Calculated properties

Q: What does TM give for nickel trialuminide (space group No. 194)?
A: The D(E) averaged from about 0.2 eV below to about 0.2 eV above E_F is 0.483 states/eV per atom.

Q: What does HSE06 hybrid DFT give for GaSnBi (space group I4mm)?
A: The D(E) averaged from about 0.2 eV below to about 0.2 eV above E_F is 0.388 states/eV per atom and the average Fermi velocity is 13.25 10⁵ m/s.